Computed values

Compound; System; Method; Remark; Result
OH-terminated amorphous SiO2 (4.1 OH nm⁻²); butylamine adsorbed, A = 1.45 nm² per cell; transition-state theory on optB88-vdW//r2SCAN+rVV10; "not checked against measurements; one patch of a glass that a learned potential made; the slab has a lower form"; "E_a(molecular desorption, 250 °C) in the Arrhenius rate law 1.44 eV; log10 of the molecular desorption rate constant in s⁻¹ at 150 °C 1.1; log10 of the molecular desorption rate constant in s⁻¹ at 250 °C 4.4; log10 of the molecular desorption rate constant in s⁻¹ at 350 °C 6.6; log10 of the molecular desorption rate constant in s⁻¹ at 450 °C 8.2"
bare Cu(111); "HfCl4 adsorbed on a full inhibitor layer of diethyl sulfide (bound by Et2S → C4H9S* + ½ H2; 2.7 per nm²), less one molecule per cell,, 1.48 nm² cell"; transition-state theory on rev-vdW-DF2//r2SCAN+rVV10; "not checked against measurements; with estimated vibrations"; "E_a(molecular desorption, 250 °C) in the Arrhenius rate law 1.04 eV; log10 of the molecular desorption rate constant in s⁻¹ at 150 °C 4.5; log10 of the molecular desorption rate constant in s⁻¹ at 250 °C 6.9; log10 of the molecular desorption rate constant in s⁻¹ at 350 °C 8.5"
OH-terminated amorphous HfO2 (6.7 OH nm⁻²); butanoic acid adsorbed, A = 1.19 nm² per cell; transition-state theory on rev-vdW-DF2//r2SCAN+rVV10; "not checked against measurements; one patch of a glass that a learned potential made"; "E_a(molecular desorption, 250 °C) in the Arrhenius rate law 1.26 eV; log10 of the molecular desorption rate constant in s⁻¹ at 150 °C 3.4; log10 of the molecular desorption rate constant in s⁻¹ at 250 °C 6.3; log10 of the molecular desorption rate constant in s⁻¹ at 350 °C 8.2; log10 of the molecular desorption rate constant in s⁻¹ at 450 °C 9.6"
hydroxylated monoclinic ZrO2(-111) with 4.5 bridging OH nm⁻²; "tetrakis(dimethylamido)hafnium adsorbed on a full inhibitor layer of aniline (bound by aniline + OH* → C6H6N* + H2O; 2.3 per nm²), less one molecule per cell,, A = 1.33 nm² per cell"; transition-state theory on rev-vdW-DF2//r2SCAN+rVV10; "not checked against measurements; with estimated vibrations"; "E_a(molecular desorption, 250 °C) in the Arrhenius rate law 0.79 eV; log10 of the molecular desorption rate constant in s⁻¹ at 150 °C 9.6; log10 of the molecular desorption rate constant in s⁻¹ at 250 °C 11.4; log10 of the molecular desorption rate constant in s⁻¹ at 350 °C 12.7"
bare tungsten(110); "Si2Cl6 adsorbed on a full inhibitor layer of aniline (bound by aniline → C6H6N* + ½ H2; 2.0 per nm²), A = 1.48 nm² per cell"; transition-state theory on optB88-vdW//r2SCAN+rVV10; "not checked against measurements; with estimated vibrations"; "E_a(molecular desorption, 400 °C) in the Arrhenius rate law 2.08 eV; log10 of the molecular desorption rate constant in s⁻¹ at 250 °C -2.4; log10 of the molecular desorption rate constant in s⁻¹ at 400 °C 2.1; log10 of the molecular desorption rate constant in s⁻¹ at 550 °C 4.9"
OH-terminated amorphous Al2O3 (7.2 OH nm⁻²); "MoCl5 adsorbed on a full inhibitor layer of acetylacetone (enol) (bound by Hacac + OH* → C5H7O2* + H2O; 3.6 per nm²), A = 1.11 nm² per cell"; transition-state theory on r2SCAN+rVV10; "not checked against measurements; one patch of a glass that a learned potential made; the adsorbed precursor is ionized, so this holds only at about one per cell; the slab has a lower form; with estimated vibrations"; "E_a(molecular desorption, 400 °C) in the Arrhenius rate law 0.77 eV; log10 of the attempt frequency for molecular desorption in s⁻¹ at 400 °C 16.5; log10 of the molecular desorption rate constant in s⁻¹ at 250 °C 9.1; log10 of the molecular desorption rate constant in s⁻¹ at 400 °C 10.8; log10 of the molecular desorption rate constant in s⁻¹ at 550 °C 11.8"
bare ruthenium(0001); "(cyclopentadienyl)tris(dimethylamido)hafnium adsorbed on a full inhibitor layer of trimethylamine (bound by NMe3 → C3H8N* + ½ H2; 3.2 per nm²), less one molecule per cell,, A = 1.57 nm² per cell"; transition-state theory on r2SCAN+rVV10; "not checked against measurements; with estimated vibrations"; "E_a(molecular desorption, 250 °C) in the Arrhenius rate law 0.96 eV; log10 of the attempt frequency for molecular desorption in s⁻¹ at 250 °C 19.1; log10 of the molecular desorption rate constant in s⁻¹ at 150 °C 7.6; log10 of the molecular desorption rate constant in s⁻¹ at 250 °C 9.9; log10 of the molecular desorption rate constant in s⁻¹ at 350 °C 11.3"
amorphous TiO2 with 4.1 OH per nm²; (benzene)(1,3-cyclohexadiene)ruthenium adsorbed, 1.46 nm² cell; transition-state theory on HSE06-D3(BJ)//r2SCAN+rVV10; "not checked against measurements; one patch of a glass that a learned potential made"; "E_a(molecular desorption, 250 °C) in the Arrhenius rate law 1.18 eV; log10 of the molecular desorption rate constant in s⁻¹ at 150 °C 3.7; log10 of the molecular desorption rate constant in s⁻¹ at 250 °C 6.4; log10 of the molecular desorption rate constant in s⁻¹ at 350 °C 8.3; log10 of the molecular desorption rate constant in s⁻¹ at 450 °C 9.5"